First-principles data

Crystal & System & Functional & Remark & log10 of the forward reaction rate per site in s⁻¹ at unit coverages and 200 °C & log10 of the forward reaction rate per site in s⁻¹ at unit coverages and 300 °C & log10 of the forward reaction rate per site in s⁻¹ at unit coverages and 400 °C & log10(k_rev/s⁻¹) at 300 °C, per site at unit coverages \\
\hline
reaction Ru(PhEt)(chd)* + O* → Ru(cyclo[CH2CHCHCHCHCH])(PhEt)* + OH* on Ru(0001) & PhEt: ethylbenzene, chd: 1,3-cyclohexadiene & harmonic transition-state theory on r²SCAN+rVV10//rev-vdW-DF2 & the same calculation in rev-vdW-DF2 missed its lab check on barriers & -8.5 & -4.7 & -2.1 & -20.6 \\